Calculated properties

formula, symmetry, case, theory, remark, result
"Si(100)-(2×1), with one NH2 and one H on each dimer, and every NH2 on the same side of the row", -, "F atom (bonded to Si of the surface; one of 2 alike) of reacted SF6 (split into F4S (with no bond to the surface) and 2 × F (on Si)), coverage 0.85 per nm²", PBEsol ΔSCF on r²SCAN+rVV10 geometries, not checked against measurements; other products may be lower, core-level F 1s binding-energy shift (relative to F bonded to S in gaseous SF6) -4.98 eV
"hydroxylated anatase TiO2(001), with 4.7 terminal OH per nm²", -, "reaction O-Ti(NMe2)3* → O-TiH(NMe2)2* + MeN=CH2 (β-hydride elimination; following O-H* + Ti(NMe2)4 → O-Ti(NMe2)3* + HNMe2; the grafted Ti is bonded to one O of the surface), 1.28 nm² cell", r²SCAN+rVV10, not checked against measurements; the starting surface has a lower form, "reaction energy (to the separated products) 2.67 eV; reaction energy (to the separated products, at the best site found) 2.21 eV; reaction energy (to the adsorbed products, before desorption) 1.75 eV; desorption energy of the gaseous product 0.92 eV"
(111) face of bare palladium, -, "ordered monolayer of the carboxylic acid C11H5F17O2 (R-COOH → RCOO* + ½ H2, R = 1H,1H,2H,2H-perfluorodecyl), packing density 3.05 molecules/nm², 1 per supercell", rev-vdW-DF2, this kind of calculation missed its lab check; r2SCAN+rVV10's magnetism here may be an artefact; such tilts were far too large, tilt of the tails from the surface normal 46 degrees
amorphous Ga2O3, -, "Ga atom (bonded to 4 O; 2.52 Å from the defect) at interstitial H (charge +1; as a hydroxyl; nearest metals Ga at 2.3 Å, Ga at 2.3 Å, Ga at 2.5 Å, Ga at 2.5 Å and Ga at 3.1 Å)", DFT (r2SCAN), "not checked against measurements; a learned potential made the glass; without the cell's charged background, about 0.2 eV higher per unit of positive charge; with the core hole its sign may differ", initial-state Ga 1s binding-energy shift (relative to its element's mean in the defect-free film) 0.13 eV; initial-state Ga 1s binding-energy shift (relative to the same atom without the defect) 0.13 eV
In-Ga-O in the amorphous phase (In:Ga at. ratio 1:2), -, "O atom (neighbours Ga at 1.83 Å (which has 4 O), Ga at 1.84 Å (4 O), In at 2.18 Å (2 O); 3.45 Å from the defect) at an O vacancy holding one H (charge -1; as H on metal; the missing O was bonded to 2 In and 1 Ga; nearest metals Ga at 1.6 Å, In at 2.4 Å, In at 2.5 Å, Ga at 3.2 Å and Ga at 3.4 Å)", DFT (r2SCAN), "such values missed their lab check; a learned potential made the glass; metals trap two of the electrons, and in HSE06 such forms are almost never as stable as charge +1; includes a lasting rearrangement of the glass", quadrupole coupling C_Q of ¹⁷O 5.57 MHz; field-gradient asymmetry η 0.47
Nb, Im-3m, "in shear on (112) along [11-1], other stresses relaxed", DFT (r2SCAN), the structure may change to another form before the highest stress, distance between the Nb-Nb neighbours that the load stretches most (at 4.4% shear strain) 2.950 Å; distance between the Nb-Nb neighbours that the load stretches most (at 5.2% shear strain) 2.965 Å; distance between the Nb-Nb neighbours that the load stretches most (at 6.1% shear strain) 2.980 Å; distance between the Nb-Nb neighbours that the load stretches most (at 7% shear strain) 3.001 Å; distance between the Nb-Nb neighbours that the load stretches most (at 7.9% shear strain) 3.008 Å; distance between the Nb-Nb neighbours that the load stretches most (at 8.3% shear strain) 3.015 Å
2H-WSe2, P63/mmc, "O_Se–Ta_W pair, 2H polytype, at the measured lattice, charge -1, Cs symmetry, local vibrational mode: the 3rd highest of 4", DFT (r2SCAN), -, harmonic wavenumber 485 cm-1; harmonic wavenumber (¹⁸O in place of ¹⁶O at the defect's O) 459 cm-1
bare Cu(100), -, "O atom (bonded to O, and to 2 Cu of the surface; one of 2 alike) of intact adsorbed O3, coverage 0.99 per nm²", r²SCAN+rVV10, "at best metastable, as a reacted form is lower", bond length O-O 1.43 Å; bond length O-Cu (to the surface) 1.95 Å; height above the adsorbate-free surface's top heavy atom 1.5 Å
galena (PbS), -, "point defect Li_i, dopant-favourable growth limit, μ_Li − μ_Li(elemental) = -1.6 eV", r²SCAN+rVV10 with HSE06 band edges + a hydrogenic model with r²SCAN's band mass, a lower state may be missing; not checked against measurements, formation energy with Fermi level at valence band top (charge 0) 1.18 eV
single-layer SnSe2 capped with an oppositely oriented CdCl2 monolayer in the AbC BaC arrangement, -, "stacking written from the bottom layer up, anion sites capitalized, lattice mismatch fully accommodated by strain", rev-vdW-DF2 with spin-orbit coupling, not checked against measurements, valence band maximum relative to the vacuum above (at Γ) -6.026 eV; share of the valence band maximum on layer 1 from the bottom 100 %; share of the valence band maximum on layer 2 from the bottom 0.00 %; conduction band minimum relative to the vacuum above (at M) -5.392 eV; share of the conduction band minimum on layer 1 from the bottom 99 %; share of the conduction band minimum on layer 2 from the bottom 1 %
GaSb, F-43m, "in compression along [111], other stresses relaxed", DFT-PBEsol, not checked against measurements; in r2SCAN an instability sets in before the peak, ideal compressive strength (first peak of the true stress) 11.9 GPa; engineering compressive strain at the peak stress 16 %
"hydroxylated MgO(111), with 13.1 bridging OH per nm²", -, "recoil ejection of Mg from the surface, 0.91 nm² slab at 0 K, Mg launched at 22.13 eV along the outward normal from 2.02 Å below the top atom, 6 bonds to substrate O, single run", r²SCAN molecular dynamics, -, gain in potential energy (at 85.83 fs) 16.84 eV
SiC, F-43m, "Al_Si at the perfect screw dislocation, Burgers vector 1/2⟨110⟩, line along ⟨110⟩, core structure: glide set, reconstructed with a double period, one defect per 12.3 Å of line", HSE06 on r²SCAN geometries, the same calculation in r2SCAN missed its lab check in Si, "binding energy to the dislocation (positive if they attract, Fermi level 0.49 eV above the valence band) 1.48 eV; binding energy to the dislocation (positive if they attract, Fermi level 2.23 eV above the valence band) 0.56 eV"
a-Ta2O5 with OH coverage of 4.7 nm⁻², -, "Br atom (bonded to Ta of the surface; accepting an H bond from O) of reacted HBr (split into Br (on Ta) and H (on O)), coverage 0.79 × 10¹⁴ cm⁻²", PBEsol ΔSCF on r²SCAN+rVV10 geometries, "not checked against measurements; one small patch, and a learned potential made the glass; the surface is metastable, as it has a lower form; other products may be lower", core-level Br 3d5/2 binding-energy shift (relative to Br bonded to H in gaseous HBr) -4.16 eV
ordered Mg0.5Zn0.5Se, P-4m2, "point defect Pt_Mg, atomically ordered alloy", r²SCAN+rVV10, this charge state isn't settled, "distance from the Pt atom to its nearest neighbour, Se (charge +2) 2.45 Å; displacement of the Pt atom from the lattice site (charge +2) 0.02 Å; distance from the Pt atom to its nearest neighbour, Se (charge +1) 2.50 Å; displacement of the Pt atom from the lattice site (charge +1) 0.01 Å"
SiH3SiH2SiH2 adsorbed on Si-terminated PtSi(011) (axes b < a < c) precovered with 3.8 CH2CHCH2 per nm², -, 1.58 nm² cell, optB88-vdW//rev-vdW-DF2, the same calculation in rev-vdW-DF2 missed its lab check on clean surfaces, formation energy (against SiH4(g) and H2(g)) -0.79 eV; change in adsorption energy from the clean surface (positive if weaker) 0.29 eV
amorphous In-Ga-Zn oxide (In:Ga:Zn = 2:3:1), -, "O atom (bonded to 2 Ga and 1 Zn; 2.46 Å from the defect) at interstitial H (charge -1; as H on metal; nearest metals Zn at 1.6 Å, Ga at 1.7 Å, Ga at 3.2 Å, Ga at 3.5 Å and Zn at 3.6 Å)", LAK on r²SCAN geometries, such values missed their lab check; a learned potential made the glass; usually not the lowest form at this charge, quadrupole coupling C_Q of ¹⁷O 5.68 MHz
"GaAs(100)-(2×2), ending in As dimers with one H each", -, "C atom (in C5H16NSi, which has no bond to the surface; bonded to 3 H and Si; C-Si 1.85 Å; one of 2 alike) of reacted SiMe3(NMe2) (turned into C5H16NSi (with H from the slab, with no bond to the surface)), coverage 0.78 × 10¹⁴ cm⁻²", r²SCAN on r²SCAN+rVV10 geometries, other products may be lower, "Bader charge of C (ground state) -0.83 e; Bader charge of C (with the core hole, counting its charge) -1.45 e; adsorbate's gain of Bader electrons with the core hole (which overstates the charge transfer) 0.13; range of the initial-state C 1s shifts over the like atoms (highest less lowest) 0.16 eV"
Ti(CH3)Cl3(a) → Ti(CH2)Cl3(a) + H(a) on Al-terminated Al3Ti(110) predosed to a coverage of 10.0 Cl atoms/nm², -, 1.4 nm² of surface per periodic cell, rev-vdW-DF2, "the layer has a lower arrangement that the search missed; the surface itself rearranges; the layer rearranges into a higher form than its reference, and a lower one may exist; may include a further rebuilding of the surface; a lower path may have been missed", C-H distance in the transition state (breaking bond) 1.53 Å; magnitude of the transition state's imaginary frequency (rigid slab) 1280 cm-1; net Bader charge on the adsorbate in the transition state -0.85 e; zero-point correction to the forward barrier -0.12 eV
ordered Hf0.5Zr0.5O2, Pc, "C_O–Sc_Hf pair, polar orthorhombic phase, Hf and Zr in alternate (001) planes, charge -1, on the O site with 2 Hf at 2.04 to 2.13 Å and 1 Zr at 2.17 Å, atom: O with 1 C at 1.53 Å, 1 Sc at 2.07 Å, 1 Zr at 2.11 Å and 1 Hf at 2.77 Å, 1.5 Å from the defect", PBEsol ΔSCF on r²SCAN geometries, such values missed their lab check, core-level O 1s binding-energy shift (relative to the same site in the perfect crystal) 0.97 eV; core-level O 1s binding-energy shift (relative to the mean over O's sites in the perfect crystal) 0.74 eV
a-SiO2 surface at a coverage of 4.1 OH/nm², -, "band of the symmetric Si-O stretch of O bonded to C and Si (mixed with the symmetric Si-O stretch of O bonded to two Si; one mode per cell) at the reacting site after the step O-H* + SiPh(OMe)3 → O-SiPh(OMe)2* + MeOH, cell covering 1.5 square nanometres", rev-vdW-DF2, "not checked against measurements; one small patch, and a learned potential made the glass; the product may have lower forms", "infrared intensity (per cell, field normal to the surface) 3.2 km/mol"
Ti at the Σ = 5 (310)[001] symmetric tilt grain boundary in bcc W, -, "W-site substitution, solute areal density 1.26 nm⁻²", PBEsol+SOC + Landauer transport, the same calculation in r2SCAN missed its lab check on pure metals' clean boundaries; the solute hardly binds there; the solute's site lies off the boundary plane; may not be converged, specific resistance added to the clean boundary's 0.090 fΩ m²; specific resistance 1.33 fΩ m²; mean electron reflection probability 51.7 %; Landauer conductance per area 0.3895 ×10¹⁵ S/m²
system of two uncharged Lu atoms in free space, -, "lowest-lying state found, unrestricted orbitals", scalar-relativistic r²SCAN, -, expectation value of S² (0.4 Å apart) 2.02; expectation value of S² (0.45 Å apart) 2.01; expectation value of S² (0.5 Å apart) 2.02; expectation value of S² (0.6 Å apart) 0.00; expectation value of S² (0.7 Å apart) 2.01; expectation value of S² (0.8 Å apart) 2.01
Si3H8 adsorbed on Si-terminated Mo3Si(110) precovered with 3.7 PF3 per nm², -, 1.35 nm² cell, optB88-vdW//rev-vdW-DF2, "the same calculation in rev-vdW-DF2 missed its lab check on clean surfaces; the layer rearranges into a higher form than its reference, and a lower one may exist", adsorption energy (negative if bound) -1.31 eV